DFT-HSE06 gives Co incorporated on the Pd sublattice in WPd12 [Im-3] (on 1 of 24 sublattice sites) a substitutional energy of -0.8 eV.